Computed values

rev-vdW-DF2 run on Si(100)-(2×1), with one H on each dimer atom, band of the symmetric Si-C stretch of CH3 bonded to Si (one mode per cell) at the reacting site after the step Si-H* + SiMe3(NMe2) → Si-SiMe3* + HNMe2, 1.2 nm² cell (remark: the product may have lower forms) finished: mean length of the stretching bonds = 1.886 Å
r2SCAN+rVV10 run on OH-terminated α-cristobalite SiO2(101) with 4.9 single Si-OH groups per nm², band of the O-H stretch of hydrogen-bonded OH bonded to In and Si (one mode per cell) at the reacting site after the step O-H* + InMe3 → O-InMe2* + CH4, 1.6 nm² supercell (remark: the product may have lower forms) finished: mean length of the stretching bonds = 0.975 Å, Cartesian force constant between the bond's two atoms (along the bond) = 44.4 eV/Å², hydrogen-bond length from H to O = 2.19 Å
PBEsol run on hydroxylated m-HfO2(-111) with 2.3 terminal and 2.3 bridging OH groups per nm², band of the O-H stretch of OH bonded to two Hf (one mode per cell) at the reacting site after the step O-H* + SiMe3(NMe2) → O-SiMe3* + HNMe2, 1.3 nm² supercell (remark: the product may have lower forms) finished: mean length of the stretching bonds = 0.976 Å
rev-vdW-DF2 run on β-Si3N4(0001) covered with NH2 (6.0 nm⁻²) and NH (6.0 nm⁻²), band of the C-C stretch of CH3 bonded to C (mixed with the rock of CH3 bonded to C; one mode per cell) at the reacting site after the step N-H* + Hf(NEtMe)4 → N-Hf(NEtMe)3* + HNEtMe, 1.5 nm² supercell (remark: the product may have lower forms) finished: mean length of the stretching bonds = 1.535 Å
rev-vdW-DF2 run on AlN(10-10), with one F on each top Al and one H on each top N, band of the Al-F stretch of F bonded to Al (one mode per cell), 0.9 nm² supercell finished: mean length of the stretching bonds = 1.681 Å
PBEsol run on Ru(0001) (clean), band of the C-C stretch of CH3 bonded to C (mixed with the rock of CH3 bonded to C; skeletal bend at S bonded to C and three Ru; one mode per cell) at the reacting site after the step EtSH → SEt* + H* (EtSH dissociates at a bond to H), 1.0 nm² supercell (remark: the product may have lower forms) finished: mean length of the stretching bonds = 1.510 Å